First-principles data

clean TiN(100) versus amorphous SiO2 with a surface OH density of 4.1 per nm², initial uptake of TiI4 with no inhibitor, precursor at 10 Pa by transition-state theory on rev-vdW-DF2//r2SCAN+rVV10 (no better than guessing on published processes) (remark: this method missed its lab check on sticking probabilities; first steps on ideal surfaces, not a film's selectivity; one patch of a glass that a learned potential made; the slab has a lower form; this approach missed its lab check on selectivity; uptake on SiO2 may be too low; uptake on TiN(100) may be too high) -> decimal log of the ratio of uptake rates on TiN(100) and on SiO2 at 250 °C 3.2, decimal log of the ratio of uptake rates on TiN(100) and on SiO2 at 400 °C 3.8, decimal log of the ratio of uptake rates on TiN(100) and on SiO2 at 550 °C 4.1